Simulation summary

formula & space group & functional & result \\
\hline
ScTa$_2$Ru$_3$ & P4/mmm & DFT-r2SCAN & interband ε2 (0.5 eV) 55; interband ε2 (0.75 eV) 42; interband ε2 (1 eV) 31; interband ε2 (1.25 eV) 26; interband ε2 (1.5 eV) 22; interband ε2 (2 eV) 22 \\
CrMnSi$_2$ & P2$_1$ & DFT-r2SCAN & mean Bader basin volume (Cr) 10.2 Å³; mean Bader basin volume (Mn) 10.9 Å³; mean Bader basin volume (Si) 13.2 Å³ \\